Task: estimate the LAK result for Ti<sub>2</sub>HfS<sub>6</sub> in P-31m, #162 (remark: doubtful: it includes the strain energy of another functional's geometry).
Answer: formation energy -1.61 eV per atom

Task: estimate the DFT-LDA result for Mo1 S8 Ti1 W2 in P3m1, No. 156.
Answer: formation energy -1.12 eV per atom

Task: estimate the HSE06+D3(BJ) result for SnSeS in P3m1 (remark: doubtful: it includes the strain energy of another functional's geometry).
Answer: formation energy -0.50 eV per atom

Q: What does PET-MAD-S 1.6 (machine-learned potential) give for GeNbF<sub>6</sub> in Fm-3m, #225?
A: The formation energy is -2.71 eV per atom.

Task: estimate the rSCAN result for ordered HgSnS<sub>0.5</sub>Te<sub>1.5</sub> in Pmmm, #47 (remark: doubtful: it includes the strain energy of another functional's geometry).
Answer: formation energy -0.18 eV per atom

Task: estimate the rSCAN result for VCuAl in P4/nmm (remark: doubtful: it includes the strain energy of another functional's geometry).
Answer: formation energy -0.21 eV per atom

Task: estimate the HSE06+D3(BJ) result for PtTaSe<sub>3</sub>Te in Cm, #8 (remark: doubtful: it includes the strain energy of another functional's geometry).
Answer: formation energy -0.49 eV per atom

Task: estimate the DFT (PBEsol) result for Sn<sub>4</sub>Cu<sub>3</sub>Au in C2/m, #12.
Answer: formation energy -0.11 eV per atom

Task: estimate the r2SCAN meta-GGA result for TaNi3AlGa in Pmma.
Answer: formation energy -0.43 eV per atom

Task: estimate the PET-OMat-S (machine-learned potential) result for Ru8Ge in I4/mmm.
Answer: formation energy 0.07 eV per atom

Q: What does r2SCAN meta-GGA give for AlRhFeHf in F-43m, #216?
A: The formation energy is -0.70 eV per atom.

Q: What does r²SCAN+SOC give for Au<sub>4</sub>Ge in I4/m, #87?
A: The formation energy is 0.11 eV per atom.

Q: What does HSE06 hybrid DFT give for In<sub>3</sub>PSb<sub>2</sub> in Cm, #8 (remark: doubtful: it includes the strain energy of another functional's geometry)?
A: The formation energy is 0.01 eV per atom.

Q: What does MACE-MPA-0 (machine-learned potential) give for Ag<sub>5</sub>CrP in P4/mmm, #123 (remark: not the ground state)?
A: The formation energy is 0.27 eV per atom.

Q: What does DFT (PBEsol) give for NbRuCo2 in I4/mmm?
A: The formation energy is -0.14 eV per atom.

Q: What does HSE06 hybrid DFT give for AuPt in Cmmm, #65 (remark: doubtful: it includes the strain energy of another functional's geometry)?
A: The formation energy is 0.03 eV per atom.